crystal  symmetry  system  measured  method  remark  result
MoPd7  I4/mmm, #139  under biaxial strain of -1.5% in the (100) plane  -  GFN1-xTB (tight binding)  -  volume 15.9 Å³/atom
NaBaAs  P-62m, #189  -  -  LDA  doubtful: it includes the strain energy of another functional's geometry  energy of formation -0.91 eV/atom
cristobalite-type GeO2  P4_12_12, #92  -  GeO2 (rutile, P42/mnm): band gap 4.68 eV  PBEsol  -  theoretical band gap 3.38 eV
MnRhCoAl  F-43m, #216  -  -  r2SCAN  -  bulk modulus 172 GPa